Task: estimate the PBE result for a neutral Hf-on-Zr antisite in Hf3ZrN4 (space group Cm) (40-atom cell).
Answer: mean radial displacement of the defect's first coordination shell (positive outward) -0.018 Å and largest atomic shift in the host crystal 0.019 Å

Task: estimate the WC result for the (11-20) surface of Tl3AsSe3 (space group R3m) (14.7 Å film).
Answer: electron affinity (EA) 3.69 eV

Task: estimate the PBE result for In2H2ClF3 (space group #69) (remark: doubtful: the cell and its end members may not have kept one structure).
Answer: energy of mixing ΔE_mix (reference states: InHF2 and InHCl2, both in space group P4/mmm) 28.80 meV/atom

Q: What does WC give for hafnium substituting for lanthanum in KLaTi2O6 (space group #123) (1 in every 4 substituted) (remark: doubtful)?
A: The net μ_spin per cell is 0.256 μ_B and the largest local spin magnetic moment μ_spin is 0.029 μ_B.

Q: What does PBE give for the (110) facet of LiBeIrCu (space group #216) (thickness t = 7.8 Å) (remark: doubtful: it includes the strain energy of another functional's geometry)?
A: The surface formation energy is 1.40 J m⁻².

Q: What does PBE0@PBE give for a (001) thin film of ZrGeO4 (≈10-Å-thick layer)?
A: The calculated smallest direct gap is 6.712 eV.

Q: What does PBE give for Sn4S7Se (space group #160)?
A: The length of lattice vector a is 7.532 Å and the length of lattice vector c is 18.22 Å.

Q: What does LDA give for the (11-20) facet of Sn2GeSi (space group #160) (8.4 Å thick hydrogen-passivated film)?
A: The calculated energy gap is 0.70 eV.